First-principles data

hafnon (HfSiO$_{4}$), substitutional vanadium impurity at the hafnium site, charge +1, atom: Hf with 8 O at 2.11 to 2.37 Å, 3.6 Å from the defect by r2SCAN ΔSCF (remark: such values missed their lab check, which had only other elements; the frozen core may make Hf's shifts 10 to 20% too large) → core-level Hf 4f binding-energy shift (relative to the perfect crystal) 0.24 eV, initial-state part of the Hf 4f shift (relative to the perfect crystal) 0.27 eV, final-state (screening) part of the Hf 4f shift (relative to the perfect crystal) -0.03 eV
monoclinic HfO2 (P21/c), N on O's site next to Nb on Hf's site, charge 0, on the O site with 4 Hf at 2.14 to 2.25 Å, atom: Hf with 6 O at 2.04 to 2.25 Å and 1 N at 2.19 Å, 2.2 Å from the defect by HSE06 ΔSCF on r2SCAN geometries (remark: such values missed their lab check, which had only other elements; the frozen core may make Hf's shifts 10 to 20% too large) → core-level Hf 4f binding-energy shift (relative to the perfect crystal) -0.30 eV